DFT-LDA run on HfS [P63/mmc, #194] finished: density of states within about 0.4 eV of the Fermi energy = 0.346 states/eV per atom
GGA-PBEsol run on melonite (NiTe2) finished: density of states within about 0.4 eV of the Fermi energy = 0.529 states/eV per atom, ω_max(Γ) of the simulation cell = 224.0 cm⁻¹
optB86b-vdW run on Ba2AuCuAs2 [Amm2] finished: density of states within about 0.4 eV of the Fermi energy = 0.189 states/eV per atom
GGA-PBEsol run on ZnCd5Se6 [C2, #5] finished: density of states within about 0.4 eV of the Fermi energy = 0.044 states/eV per atom, ΔH_mix relative to ZnSe (P6222) and CdSe (P6222) = 5.744 meV atom⁻¹